Simulation summary

RPBE + Boltzmann transport with electron-phonon scattering run on NaCl-type SnSb (remark: the same calculation in r2SCAN missed its lab check; without dispersion, so weakly bound layers or chains may lie too far apart; the phonons aren't converged) finished: ρph(295 K) = 14.3 micro-ohm cm, EMFP at 295 K (ρλ product / phonon-limited resistivity) = 6.49 nm
r2SCAN + Boltzmann transport with electron-phonon scattering run on Pt2Ga3 (P-3m1) (remark: this method missed its lab check) finished: electron-phonon resistivity at 295 K along [100] = 18.5 micro-ohm cm, phonon-limited electrical resistivity along c at 295 K = 41.3 micro-ohm cm, phonon-limited resistivity 3/Tr(σ) at 295 K = 22.7 micro-ohm cm, EMFP at 295 K (ρλ product / phonon-limited resistivity) = 6.78 nm